Calculated properties

rev-vdW-DF2 gives the reaction Ru(C2H5)Cp(CO)2* → Ru(C2H5)(CO)2* + (Cp)* on Ru(0001) (remark: this method missed its lab check; DFT didn't follow the whole path) an activation barrier from the adsorbed reactant of 0.56 eV and an energy of the transition state relative to the gas-phase reactant of -2.25 eV. RPBE//rev-vdW-DF2 predicts that the dissociation step *CHNH2 → *NH2 + *CH on the (110) facet of Mo has an activation barrier from the adsorbed reactant of 0.59 eV.